Calculated properties

Sc3RhAl3Si2 (space group P-62m) / MACE-MPA-0 (machine-learned potential) / mean atomic volume 17.0 A^3/atom
BaAu2SiSe2Te2 (space group C2), fixed BaAg2SiSe2Te2 cell / HSE12s / computed Eg^dir 0.732 eV